First-principles data

Q: What does HSE06 hybrid DFT give for the vacancy–B complex (v<sub>O</sub>–B<sub>Si</sub>) in quartz (silica) (space group P3<sub>2</sub>21) (ground-state structure at each charge state q) (remark: the pair may not be bound; not checked against measurements)?
A: The relaxation volume of the defect with charge -1, electron chemical potential at the VBM is -26.4 Å^3, the trace of the relaxation volume tensor for q = -1, E<sub>F</sub> at the CBM is -43.2 Å^3, the dE_f/dε_∥ ((001) biaxial strain, tension positive, charge state -1, E<sub>F</sub> = E<sub>VBM</sub>) is 82 meV/%, the strain sensitivity of the defect formation energy under [100] uniaxial tensile stress, signed minimum over orientations (q = -1, Fermi level at VBM) is 11 meV/% and the max. dE_f/dε over orientations (uniaxial stress ∥ [100], tensile ε > 0, q = -1, E<sub>F</sub> = E<sub>VBM</sub>) is 79 meV/%.

Task: estimate the DFT (PBEsol) result for a P dopant on a Si site in platinum silicide (PtSi) (space group Pnma) (remark: the crystal distorts easily, so it may depend on the cell).
Answer: relaxation volume in a 192-site supercell 1.0 Å^3, separation between the defect atom and its nearest Pt neighbour 2.40 Å and Bader charge of the P defect atom 0.13 e